Calculated properties

HSE06 predicts that CuHf3PtZr3 (space group #146) has a lowest Γ-point phonon frequency excluding acoustic modes (imaginary reported as negative) of 74.39 1/cm. r2SCAN+D3(BJ) predicts that C8H16N2O8S2 (space group #2) has a lowest Γ-point phonon frequency excluding acoustic modes (imaginary reported as negative) of 38.91 1/cm. PBEsol predicts that LaLiS2 (space group #166) has a lowest Γ-point phonon frequency excluding acoustic modes (imaginary reported as negative) of 130.5 1/cm. rVV10 gives C17H22B10 (space group #2) (pressurized to 0.5 GPa) a lowest Γ-point phonon frequency excluding acoustic modes (imaginary reported as negative) of 47.38 1/cm.